Computed values

Task: estimate the transition-state theory on r²SCAN+rVV10 result for one H2O molecule in amorphous SiO2 structure of typical density obtained via bond-switching moves (at the migration bottleneck of one glass model, inside a ring with 8 Si and 8 O members, centred 2.4 Å from the nearest atom before gas insertion, tightest contact 1.85 Å from guest H to host O) (remark: not checked against measurements; the glass is a bond-switching model; may hold only below about 10^4 Pa; uncertain by an order of magnitude or more; a real film may be far more permeable).
Answer: log10 of the permeability in mol/(m s Pa) (that cell's, dilute gas, 25 °C) -16.1